- Zr3Ru3Ge2Si [P-62m, #189]: r²SCAN Zr 4d electron count per atom (filled states) 3.0, centroid of the occupied Zr 4d PDOS (EF = 0) -2.85 eV, Ru 4d electron count per atom (filled states) 7.4, centroid of the occupied Ru 4d PDOS (EF = 0) -2.74 eV, Ge 4s electron count per atom (filled states) 1.3, centroid of the occupied Ge 4s PDOS (EF = 0) -9.64 eV
- BaCoN3 [C2/m, #12]: r²SCAN Ba 5p electron count per atom (filled states) 6.0, centre of gravity of the occupied Ba 5p states with respect to the top of the valence band -13.24 eV, Co 3d electron count per atom (filled states) 7.4, centre of gravity of the occupied Co 3d states with respect to the top of the valence band -2.75 eV, N 2p electron count per atom (filled states) 3.6, centre of gravity of the occupied N 2p states with respect to the top of the valence band -5.44 eV
- BaAgGa [C2/m, #12]: r²SCAN Ga 4p electron count per atom (filled states) 2.8, centroid of the occupied Ga 4p PDOS (EF = 0) -1.90 eV
- YCdCr2O8 [I-4m2, #119]: r2SCAN+U O 2p electron count per atom (filled states) 4.8, centroid of the occupied O 2p PDOS (EF = 0) -4.34 eV
- Tl6In3Br14 [P3, #143]: r2SCAN+rVV10 Tl 6s electron count per atom (filled states) 2.0, centre of gravity of the occupied Tl 6s states with respect to the top of the valence band -4.93 eV, Tl 6p electron count per atom (filled states) 0.8, In 5s electron count per atom (filled states) 1.1, centre of gravity of the occupied In 5s states with respect to the top of the valence band -6.45 eV, In 5p electron count per atom (filled states) 1.4
- Fe6RhSi [P4/mmm, #123]: r²SCAN Fe 3d electron count per atom (filled states) 6.7, centroid of the occupied Fe 3d PDOS (EF = 0) -2.75 eV, Rh 4d electron count per atom (filled states) 8.3, centroid of the occupied Rh 4d PDOS (EF = 0) -3.39 eV, Si 3p electron count per atom (filled states) 3.3, centroid of the occupied Si 3p PDOS (EF = 0) -4.63 eV
- Ca2MgAs2 [Cmc21, #36]: r2SCAN+rVV10 As 4s electron count per atom (filled states) 1.8, centre of gravity of the occupied As 4s states with respect to the top of the valence band -9.73 eV, As 4p electron count per atom (filled states) 5.0, centre of gravity of the occupied As 4p states with respect to the top of the valence band -1.56 eV
- C6H4FeN3O4S [P-1, #2]: r2SCAN+rVV10 Fe 3d electron count per atom (filled states) 6.5, centre of gravity of the occupied Fe 3d states with respect to the top of the valence band -2.05 eV, C 2p electron count per atom (filled states) 2.7, centre of gravity of the occupied C 2p states with respect to the top of the valence band -5.21 eV, O 2p electron count per atom (filled states) 4.1, centre of gravity of the occupied O 2p states with respect to the top of the valence band -5.25 eV
- Ca6Cu3N5 [P42mc, #105]: r²SCAN Cu 3d electron count per atom (filled states) 9.5, centre of gravity of the occupied Cu 3d states with respect to the top of the valence band -2.82 eV, N 2p electron count per atom (filled states) 4.8, centre of gravity of the occupied N 2p states with respect to the top of the valence band -2.10 eV
- Sc8GeAs3Te4 [R-3m, #166]: r²SCAN As 4s electron count per atom (filled states) 1.6, centroid of the occupied As 4s PDOS (EF = 0) -11.50 eV, As 4p electron count per atom (filled states) 4.1, centroid of the occupied As 4p PDOS (EF = 0) -3.41 eV, Te 5s electron count per atom (filled states) 1.7, centroid of the occupied Te 5s PDOS (EF = 0) -12.37 eV
- YMg2Ni9 [R-3m, #166]: r²SCAN Y 4d electron count per atom (filled states) 2.4, centroid of the occupied Y 4d PDOS (EF = 0) -2.91 eV, Ni 3d electron count per atom (filled states) 8.9, centroid of the occupied Ni 3d PDOS (EF = 0) -1.96 eV
- Au2AgGa [P4/mmm, #123]: r²SCAN Au 5d electron count per atom (filled states) 9.7, centroid of the occupied Au 5d PDOS (EF = 0) -4.79 eV, Ag 4d electron count per atom (filled states) 9.8, centroid of the occupied Ag 4d PDOS (EF = 0) -4.89 eV, Ga 4s electron count per atom (filled states) 1.4, centroid of the occupied Ga 4s PDOS (EF = 0) -6.50 eV